## As1 P1 in Pnnm, Hᵢ center
a hydrogen-like model (on r2SCAN+rVV10's band mass) results
remark: a hydrogen-like estimate
depth of the donor charge transition level from the CBM: 0.07 eV
ionisation energy of the defect's deepest level with respect to the closer band edge: 0.07 eV

## Cs1 Ga1 O8 Se2 in C2/m
HSE06 results
calculated band gap: 5.1 eV

## Cs1 Hf2 Te4 in P2/m
r2SCAN+rVV10 results
shear modulus: 16 GPa
Young's modulus: 39 GPa

## Ni13 Pt3 Sc6 Si7 in R3m
r2SCAN results
remark: the magnetic order is undecided
net magnetization: 0.0 μB per atom

## Ba1 La3 Sr2 Te6 in P-4m2
PBEsol results
net magnetization: 0.0 μB per atom

## (10-14)-oriented Cs1 Se2 Y1 surface in R-3m
r2SCAN+rVV10 results
VBM depth below vacuum: 4.5 eV

## B3 Ru1 Ti1 in R-3m
r2SCAN results
cell volume per atom: 9 Å³/atom

## Ba1 Ga2 Mg2 N4 in P4/m
r2SCANh results
calculated band gap: 2.9 eV

## Bi1 C9 Co3 O9 in P6₃mc, V_O[0] center
r2SCAN+rVV10 results
total magnetic moment change ΔM upon vacancy formation: 0.00 μB

## As1 H7 Li2 N2 in P1
vdW-DF3-opt2 results
ρ_calc: 1.64 g cm⁻³
ΔE vs. competing phases: 31 meV per atom

## Cs2HgSiTe4 in P-1
r2SCAN+rVV10 results
net magnetization: 0.0 μB per atom

## Cd1 F11 Mg4 Na3 O1 in Pm
r2SCAN+rVV10 results
cell volume per atom: 11 Å³/atom

## As3 Ba4 In1 Te1 in Cmmm
r2SCAN+rVV10 results
formation energy: -1.4 eV atom⁻¹

## Pd12P11S13 in P1
r2SCAN results
ρ_calc: 5.00 g cm⁻³
ΔE vs. competing phases: 31 meV per atom
cohesive energy (E_coh): 3.94 eV atom⁻¹
electronic density of states at the Fermi level N(E_F): 0.19 per eV per atom

## Ag1 Ba2 O3 in Cmcm
G0W0@r2SCAN (with r2SCAN's spin-orbit coupling added) results
calculated lowest direct energy gap at the G0W0 level including spin–orbit interaction: 2.60 eV
calculated direct QP gap minus fundamental QP gap (G_0W_0, SOC included): 0.13 eV

## Sc2Hf2ZrSi3 in P4/mbm
r2SCAN results
ρ_calc: 6.78 g cm⁻³
ΔE vs. competing phases: 110 meV per atom
cohesive energy (E_coh): 5.80 eV atom⁻¹
electronic density of states at the Fermi level N(E_F): 0.63 per eV per atom

## Cr1 In1 Mn1 S4 in Imma
r2SCAN results
ρ_calc: 4.10 g cm⁻³
ΔE vs. competing phases: 24 meV per atom
cohesive energy (E_coh): 3.97 eV atom⁻¹

## Ca15 Cu1 O16 in Immm
r2SCAN0 results
cell volume per atom: 13 Å³/atom

## Ce2 Gd4 Ni1 O12 in P-1
r2SCAN results
ρ_calc: 7.42 g cm⁻³
ΔE vs. competing phases: 58 meV per atom
cohesive energy (E_coh): 6.54 eV atom⁻¹

## TlGa15As16 in I-43m
r2SCAN results
cell volume per atom: 23 Å³/atom

## (211)-oriented Ba₄Ag₃Si₂₀ clathrate surface
r2SCAN results
γ_surf: 0.9 J m⁻²

## In2 Mg1 Te4 in P-42m
PBEsol results
cell volume per atom: 35 Å³/atom

## Cs16Ag7Bi8IrBr48 in I4/m
HSEsol results
net magnetization: 0.0 μB per atom

## Bi8 Cd1 O24 Sr3 in P-31m
r2SCAN+rVV10 results
bulk modulus B_0: 91 GPa